Computed values

At the r2SCAN+rVV10 level, orthorhombic YBa$_2$GeSe$_5$ (space group Cmc2$_1$) shows an orbital-resolved DOS at E$_F$ for Ba 5d (eV⁻¹ per Ba atom) of 0.008, an orbital-resolved DOS at E$_F$ for Y 4d (eV⁻¹ per Y atom) of 0.019, an orbital-resolved DOS at E$_F$ for Ge 4s (eV⁻¹ per Ge atom) of 0.11, an orbital-resolved DOS at E$_F$ for Ge 4p (eV⁻¹ per Ge atom) of 0.052 and an orbital-resolved DOS at E$_F$ for Se 4p (eV⁻¹ per Se atom) of 0.036.

According to r²SCAN, tetragonal AlAg (space group P4/nmm) has an imaginary part of the interband dielectric function at 3 eV of 16 and an imaginary part of the interband dielectric function at 5 eV of 2.7.